Compound & Space group & Case & Functional & Result \\
\hline
Ga4Pt5Mn & P4/mmm, no. 123 & - & BEEF-vdW & average DOS within approximately ±0.2 eV of the Fermi level 0.360 states/eV per atom; spin polarization near the Fermi level -2.56 %; largest local magnetic moment (spin contribution) 3.883 Bohr magnetons \\
Al4Cu2Rh & Cmmm, no. 65 & - & HSEsol & average DOS within approximately ±0.2 eV of the Fermi level 0.195 states/eV per atom \\
Hf3S4Te2 & P3m1 & - & rev-vdW-DF2 & average DOS within approximately ±0.2 eV of the Fermi level 0.265 states/eV per atom \\
ordered In0.6Al0.4As & R-3m, no. 166 & - & WC & average DOS within approximately ±0.2 eV of the Fermi level 0.532 states/eV per atom \\
NiAs-type titanium monoantimonide & P63/mmc, no. 194 & - & HSE & average DOS within approximately ±0.2 eV of the Fermi level 0.676 states/eV per atom \\
gallium selenide (GaSe) & I4/mmm, no. 139 & - & DFT-LDA & average DOS within approximately ±0.2 eV of the Fermi level 0.235 states/eV per atom; avg. Fermi velocity v_F 4.826 10⁵ m/s \\
In4LiY5 & P4/mmm, no. 123 & at 4 GPa & rMS-RPBEl & average DOS within approximately ±0.2 eV of the Fermi level 0.644 states/eV per atom \\
PtIrPd6 & P4/mmm, no. 123 & - & HSE & average DOS within approximately ±0.2 eV of the Fermi level 0.821 states/eV per atom \\